Calculated properties

We ran PET-MAD-S 1.6 (machine-learned potential) on Fr$_{2}$RbBiH$_{3}$F$_{3}$ [Fmm2] (remark: doubtful: the cell and its end members may not have kept one structure) and found that its energy of mixing ΔE$_{mix}$ (reference states: Fr$_{2}$RbBiF$_{6}$ and Fr$_{2}$RbBiH$_{6}$, both in space group Fm$\bar{3}$m) is 9.003 meV atom⁻¹.